DFT results

We ran LAK + Landauer transport on B at the Σ3 (112)[1-10] symmetric tilt grain boundary in fcc Cu (interstitial, 6.39 solute atoms per nm²) (remark: the same calculation in r2SCAN missed its lab check on pure metals' clean boundaries; the solute changed the boundary's structure; may not be converged) and found that its ΔRA relative to the clean boundary is 0.227 fΩ m², its ASR (area-specific resistance) is 0.336 fΩ m², its ⟨R⟩, average electron reflection probability is 27.5 % and its Landauer conductance per unit cross-sectional area is 0.8162 ×10¹⁵ S/m².
When K on B's site in cubic BAs [F-43m] (with the pure elements as reservoirs) is calculated with r2SCAN with HSE06 band edges (remark: not converged with the cell's size; not checked against measurements), the ΔH$_f$ (E$_F$ = E$_{VBM}$ + E$_g$/2) is 7.26 eV and the favoured charge state with the Fermi energy at the middle of the band gap is 0.00 e.
When a single Hf adatom on Mo(100) is calculated with transition-state theory on RPBE with PBEsol's prefactor (remark: the same calculation in r2SCAN+rVV10 missed its lab check on barriers; probably depends on the cell's size; the prefactor is assumed, and may be tenfold off), the site-exchange rate per path with a top-layer atom, 25 °C is 1.9e-13 s⁻¹, the site-exchange rate per path with a top-layer atom, 100 °C is 2.1e-08 s⁻¹, the site-exchange rate per path with a top-layer atom, 250 °C is 0.012 s⁻¹ and the site-exchange rate per path with a top-layer atom, 400 °C is 18 s⁻¹.
When (Li, Ta)-codoped w-GaN with Li on 4.17% and Ta on 4.17% of cation sites (no applied stress, one SQS realization with cell contents Ga$_{44}$Li$_2$Ta$_2$N$_{48}$, uniformly poled (one domain)) is calculated with HSE06 hybrid DFT (remark: not checked against measurements), the piezoelectric coefficient e$_{33}$ is 0.84 C/m2, the piezoelectric coefficient e$_{31}$ is -0.39 C/m2, the piezoelectric coefficient e$_{15}$ is -0.26 C/m2 and the effective e$_{31}$ of a clamped film is -0.61 C/m2.
When the reaction Al(acac)(CH3)* → Al(acac)* + CH3* on Al/Cu-terminated θ-CuAl2(101) (acac: acetylacetonate) is calculated with r2SCAN+rVV10//rev-vdW-DF2 (remark: the same calculation in rev-vdW-DF2 missed its lab check), the forward activation barrier from the adsorbed reactant is 0.86 eV.
We ran r2SCAN with HSE06 band edges on interstitial Ar in Si2CN4 [Aea2] (remark: the carriers may be the host's own; a lower state may be missing; a charge may not be stable; the host's gap may be too narrow) and found that its E(0/2-) - E$_{VBM}$ is 4.69 eV and its E$_{CBM}$ - E(0/2-) is 1.08 eV.
We ran r2SCAN meta-GGA on interstitial O near the interface of amorphous Al2O3 on amorphous InGaZnO4 (1.5 Å into the amorphous InGaZnO4 from interface 2, bonded to 1 Al + 1 O at charge 0, bonded to 1 Al + 2 In at charge -2) (remark: one site in one model; a metastable level in HSE06; the glass itself may hold the carrier; not converged with the cell's size; the same calculation in HSE06 missed its lab check) and found that its thermodynamic transition level ε(0/-1) relative to the valence band maximum of amorphous InGaZnO$_4$ is 0.61 eV.
When an O atom (in HO2; bonded to H and O; donating an H bond to O) of reacted O3 (split into OH (with H from the slab, on Si) and HO2 (with H from the slab, on Si)) on α-cristobalite SiO$_2$(101), 4.9 Si-H nm⁻² (adsorbed at an areal density of 0.61/nm²) is calculated with HSE06 ΔSCF on r2SCAN+rVV10 geometries (remark: not checked against measurements; other products may be lower; less sure, as electrons probably drifted into a level that the hole pulls down), the O 1s core-level shift relative to O bonded to 2 O in gas-phase O$_3$ is -8.13 eV.